Simulation summary

W2Mo2SeTe7 (P3m1) by rev-vdW-DF2 -> volume 24.8 Å³/atom
TiNb2Si2C5 (P3m1, #156) by PET-OMat-S (machine-learned potential) -> volume 12.6 Å³/atom